Compound & System & Functional & Remark & log10 of the uptake rate ratio of Ru(0001) to Ta₂O₅ at 250 °C & log10 of the uptake rate ratio of Ru(0001) to Ta₂O₅ at 350 °C \\
\hline
pair of bare Ru(0001) and, as its reference, amorphous Ta₂O₅ with 4.7 OH/nm² & initial uptake of tricarbonyl(trimethylenemethane)ruthenium after the inhibitor aniline (100 Pa; a full layer wherever it stays), precursor pressure of 10 Pa & transition-state theory on r2SCAN+rVV10 (no better than guessing on published processes) & this method missed its lab check on sticking probabilities; first steps on ideal surfaces, not a film's selectivity; one patch of a glass that a learned potential made; the slab has a lower form; this approach missed its lab check on selectivity; uptake on Ru(0001) may be too high; uptake on Ta2O5 may be too low & 24.0 & 20.9 \\